DFT results

Within RPBE on r2SCAN geometries, the recoil ejection of HfF2 from the surface of a-HfO2 carrying 6.7 OH nm⁻², 3.3 nm⁻² of which were then replaced by F (whole-group outward normal kick of HfF2 (shared ligands counted), surface bonds 4 Hf-O + 1 F-Hf, Hf depth 1.91 Å below the highest atom, 1.19 nm² cell at 0 K) (remark: not checked against measurements; a learned potential made the glass) is found to have a frozen-atom removal energy (to take neutral HfF2 far away with every atom frozen) of 14.44 eV.